First-principles data

Task: estimate the HSE06 result for an O vacancy near the interface of the (001) face of monoclinic ZrO2 on amorphous SiO2 (depth 2.6 Å into m-ZrO2 measured from interface 2, 4 Zr neighbours) (remark: one site in one model; this method missed its lab check).
Answer: vertical +2→+1 transition level above the VBM of monoclinic ZrO2 5.04 eV, Franck-Condon shift in the final state of the +2 → +1 charge transition 1.25 eV, vertical +1→+2 transition level above the VBM of monoclinic ZrO2 2.42 eV, Franck-Condon shift in the final state of the +1 → +2 charge transition 1.37 eV and configuration-coordinate difference ΔQ between the +2 and +1 charge states 3.7 amu^½ Å